Calculated properties

Task: estimate the SCAN+rVV10 result for MgCd2Se3 in Cmc2_1 (remark: doubtful: it includes the strain energy of another functional's geometry).
Answer: ΔH_mix relative to CdSe (P63mc) and MgSe (P63mc) 0.858 meV/atom

Q: What does SCAN+rVV10 give for Mg2CdSe3 in Cmc21 (remark: doubtful: it includes the strain energy of another functional's geometry)?
A: The ΔH_mix relative to CdSe (P63mc) and MgSe (P63mc) is 0.646 meV/atom.